First-principles data

Calculations on a neutral Te vacancy (next to 2 Mg and 2 Zn) in Zn2CdMgTe4 (space group P-4m2, #115) (supercell size: 32 atoms, reference: pure elements) with DFT (r2SCAN) (remark: doubtful: it includes the strain energy of another functional's geometry) yield a formation energy of 3.70 eV.

With EAM (force field), we obtain for the (010) surface of TaWMo (space group Fmm2) (6.9 Å film) a surface energy of 2.25 J/m².

Calculations on a neutral F interstitial in HfTiO4 (space group P-421m) (24-atom cell) with DFT (r2SCAN) yield a net spin moment of the cell of 1 μB and a largest spin moment on one atom of 0.423 μB.

With RPBE, we obtain for Sc5InN6 (space group C2/m) an electron effective mass of 0.33 electron masses.

Calculations on SnRbCsCl6 (space group F-43m, #216) with DFT-PBEsol yield a computed widest gap near the Fermi level of 2.534 eV and a computed gap between filled and empty levels of 2.534 eV.

Calculations on the (10-10) surface of InVC2 (space group P63mc) (14.8 Å film) with DFT-PBEsol yield a work function of 4.90 eV.

Calculations on Ta4CP3 (space group Pm-3m, #221) with PET-OMat-S (machine-learned potential) yield a shear modulus (Hill average) of 80.48 GPa, a Young's modulus (Hill average) of 211.2 GPa and a highest zone-centre vibration of the computed cell of 389.7 cm⁻¹.

Calculations on Be (space group P63/mmc) with DFT-PBE yield a lattice constant a of 2.268 Å and a lattice constant c of 3.558 Å. In experiments on it, a = 2.286, c = 3.585 Å (A3 (hexagonal close-packed), 298 K).